Formula, Space group, System, Theory, Remark, Result
bare zinc-blende ZnS(110), -, "surface Zn atom (bonded to 3 S, and to O of the adsorbate; 0.3 Å below the adsorbate-free surface's top heavy atom; one of 2 alike) beside intact adsorbed MoO2Cl2, at a coverage of 0.82/nm²", r²SCAN on r²SCAN+rVV10 geometries, -, "ground-state QTAIM charge of Zn 1.00 e; net Bader charge of the core-ionized zinc atom, core-hole charge included 1.50 e"
pristine (10-10)-oriented slab of wurtzite-phase ZnO, -, "surface Zn atom (bonded to 3 O, and to Cl of the adsorbate; 0.1 Å above the adsorbate-free surface's top heavy atom; one of 3 alike) beside reacted MoO2Cl2 (split into ClMoO2 (on O and Zn) and Cl (on Zn)), at a coverage of 0.75/nm²", r²SCAN on r²SCAN+rVV10 geometries, other products may be lower, "ground-state QTAIM charge of Zn 1.26 e; net Bader charge of the core-ionized zinc atom, core-hole charge included 1.82 e; range of initial-state Zn 2p3/2 core-level shifts among like atoms (max − min) 0.07 eV"
Ti2AlC, "P63/mmc, hexagonal", Zn diffusing interstitially, r2SCAN meta-GGA, -, Bader charge on Zn in the most stable configuration -2.17 e; magnetic moment of Zn in the lowest-energy state 0 μB; relaxation volume in the lowest-energy state 9.8 Å³; shortest Zn-Al distance in the lowest-energy state 2.29 Å; shortest Zn-Ti distance in the lowest-energy state 2.85 Å
cubic GaP, -, "Zn_Ga–Si_Ga complex, charge 0, atom: Zn with 4 P at 2.34 to 2.39 Å, part of the defect", r2SCAN meta-GGA, -, Zn Bader charge q (ground state) 0.63 e